Simulation summary

When the reaction PF* → F* + P* on Mo/N-terminated β-Mo2N(001) is calculated with optB88-vdW//rev-vdW-DF2 (remark: not checked against measurements), the reaction energy with each species adsorbed separately is -1.24 eV. When the reaction [C2H5O]* + Mo(NtBu)2(NMe2)2 → NMe2* + [C2H5O]Mo(NtBu)2(NMe2) (Mo(NtBu)2(NMe2)2 = bis(tert-butylimido)bis(dimethylamido)molybdenum) at a full inhibitor layer of ethanol (bound by EtOH + OH* → C2H5O* + H2O; 5.4 per nm²) on non-crystalline Al2O3 with 7.2 surface OH groups per square nanometer (1.11 nm² surface unit cell) is calculated with r²SCAN+rVV10 (remark: not checked against measurements; in the adsorbed product the ligand only bridges to the surface; one patch of a glass that a learned potential made; the slab has a lower form), the ΔE, separated reactants → adsorbed products is 0.62 eV. We ran RPBE//rev-vdW-DF2 on the reaction Al(Me-amd)(CH3)* → Al(Me-amd)* + CH3* on Ru(10-15) (Me-amd: N,N'-dimethylacetamidinate) (remark: this method puts whole depositions too far uphill) and found that its reaction energy with each species adsorbed separately is -0.36 eV. We ran rev-vdW-DF2 on the reaction cyclo[CH(Si)CHCHCHCH]* → (Cp)* + Si* on Si-terminated C54-TiSi2(111) (remark: not checked against measurements; the surface itself rearranges) and found that its reaction energy with each species adsorbed separately is -0.16 eV. We ran RPBE//r²SCAN+rVV10 on the etch step Cl2(g) → 2 Cl (each on 1 Ru) (Cl2 breaking its Cl-Cl bond) on unpassivated RuO2(110) surface (surface unit cell of 1.18 nm²) (remark: not checked against measurements; its electronic state is in doubt; r2SCAN+rVV10's magnetism here may be an artefact) and found that its reaction energy referenced to the separated reactants is -1.90 eV. When the reaction SiH2I* → SiHI* + H* on Si-terminated PtSi(011) (axes b < a < c) is calculated with optB88-vdW//rev-vdW-DF2 (remark: not checked against measurements), the reaction energy with each species adsorbed separately is -0.28 eV. When the reaction CH3N(CH)CCH* → CH3NCCH* + CH* on Al/Co-terminated CoAl(110) is calculated with r²SCAN+rVV10//rev-vdW-DF2 (remark: not checked against measurements; the slab's lower magnetic state isn't used), the reaction energy with each species adsorbed separately is -0.16 eV. We ran rev-vdW-DF2 on the dissociation of Al(acac)(CH3)* into Al(CH3)* and acac* on Al/Ir-terminated IrAl(110) (acac: acetylacetonate) (remark: this method puts whole depositions too far uphill) and found that its reaction energy with each species adsorbed separately is 0.83 eV. We ran RPBE//rev-vdW-DF2 on the reaction Mo(CH3NCH2)* → Mo* + CH3NCH2* on Si-terminated Mo3Si(110) (remark: this method puts whole depositions too far uphill) and found that its reaction energy with each species adsorbed separately is 0.58 eV. We ran r²SCAN+rVV10 on the reaction O-H* + MoO2Cl2 → O-MoO2Cl* + HCl at a full inhibitor layer of aniline (bound by aniline + OH* → C6H6N* + H2O; 2.7 per nm²), less one molecule per cell, on amorphous MoO3 with 4.1 OH per nm² (a model of molybdenum's native oxide) (1.46 nm² cell) (remark: not checked against measurements; a structure isn't fully relaxed; one patch of a glass that a learned potential made) and found that its ΔE, separated reactants → adsorbed products is -0.60 eV. When the reaction WF6 → WF5* + F* (dissociative adsorption) on clean Mo(110) (surface cell area 1.12 nm²) is calculated with RPBE//r²SCAN+rVV10 (remark: not checked against measurements), the energy of reaction from isolated reactants to product, at the best site identified is -1.66 eV. We ran optB88-vdW//rev-vdW-DF2 on the decomposition of surface-bound CH3NH2 to surface-bound CH2NH2 and hydrogen adatom on W(110) (remark: not checked against measurements) and found that its reaction energy with each species adsorbed separately is -0.49 eV.